Computed values

According to r2SCAN+rVV10, orthorhombic Cs2ZnI4 (space group Pnma, #62) has an electron effective mass along [010] of 0.37 m_0, a me* along c of 1.1 m_0 and an a-axis electron effective mass of 1.1 m_0.